{"compound": "non-crystalline In-Zn oxide of metal composition In:Zn = 5:1", "system": "In atom (bonded to 6 O; 2.76 Å from the defect) at interstitial H (charge -1; as a hydroxyl; nearest metals In at 2.4 Å, In at 2.7 Å, In at 2.8 Å, In at 2.8 Å and Zn at 3.2 Å)", "method": "r2SCAN", "remark": "not checked against measurements; a learned potential made the glass; it may ionize in a larger cell; metals trap two of the electrons, and in HSE06 such forms are almost never as stable as charge +1; includes a lasting rearrangement of the glass; without the cell's charged background, about 0.2 eV higher per unit of positive charge; with the core hole its sign may differ", "In 1s binding energy shift without final-state effects, relative to the In average in the defect-free film [eV]": -0.09, "initial-state In 1s core-level shift (CLS) from the same atom's binding energy in the pristine structure [eV]": 0.07}
{"compound": "aluminum nitride", "system": "Ge_Al-Ca_Al complex, charge +1, spin 1/2, about C1 symmetry, nucleus: N with 3 Al at 1.90 to 1.94 Å and 1 Ca at 2.21 Å, with the most spin", "method": "r2SCAN on HSE06 geometries", "¹⁴N quadrupole coupling constant e²qQ/h [MHz]": 4.68, "Voronoi spin population of the atom [electrons]": 0.703}
{"compound": "bare α-Al2O3(0001)", "system": "Cl atom (bonded to W; Cl-W 2.29 Å) of intact adsorbed WOCl4, coverage 0.73 per nm²", "method": "r2SCAN+rVV10", "remark": "partly dissociated, with a bond stretched by over 18%; at best metastable, as a reacted form is lower; a bond of the surface opens", "height above the topmost non-hydrogen atom of the adsorbate-free surface [Å]": 4.7}
{"compound": "Ca+Zr co-substituted rocksalt Al0.75Sc0.25N (cation-site fractions: 8.33% Ca, 8.33% Zr)", "system": "stress-free, one quasi-random Al28Sc12Zr4Ca4N48 cell", "method": "PBEsol", "remark": "not checked against measurements", "lattice constant a [Å]": 4.299}